DFT results

Ga2Co3Ag2Fe3 [P4mm, tetragonal]
functional: MACE-MPA-0 (machine-learned potential)
bulk modulus: 121 GPa